First-principles data

AlRh₂Ta in P4/mmm, No. 123 by r2SCAN → ρ 11.93 g cm⁻³, nearest-neighbor distance averaged over all atoms 2.624 Å, lattice parameter a 2.885 Å, length of lattice vector c 6.920 Å, mean distance d_avg of the 12 nearest atoms from the Ta site 2.819 Å
PtSbSr in P6₃/mmc, No. 194 by r2SCAN → formation enthalpy -1.1 eV atom⁻¹
Ga4AsP3 in Amm2 by PBEsol → highest zone-center phonon frequency of the computed cell 385.1 cm⁻¹, alloy formation enthalpy from the P42/mnm parent compounds GaAs and GaP 5.691 meV per atom
AlZn₃ in Pm3̄m, No. 221 by LDA+SOC → V/N 14 Å³ per atom
Ca₂MgRh₃ in R3̄m, No. 166 by PBEsol → K_0 101 GPa
IrTi in Cmcm, No. 63, in the VIr lattice by HSE06 → DOS near E_F (about ±0.2 eV) 0.404 states/eV per atom
Na₃O₄V in P4̄3m, No. 215 by LDA+U (remark: without LO-TO splitting) → top zone-centre optical mode 833 cm⁻¹
K₄Sb₂Zn in R3̄m, No. 166, (101̄0)-plane biaxial strain: +1% by r2SCAN (remark: doubtful) → static dielectric constant 8